First-principles data

| formula | theory | remark | result |
|---|---|---|---|
| C2/m CoGe(100) on C2/m BaBiO3(111) | r2SCAN+rVV10 | this method failed a lab check: work of separation | work of separation W_sep 2.11 J/m^2 |
| HfSiO4 with a W3Zr overlayer | r²SCAN | a learned potential made the glass; this method failed a lab check: effective work function on HfO₂ | metal gate effective work function 3.990 eV |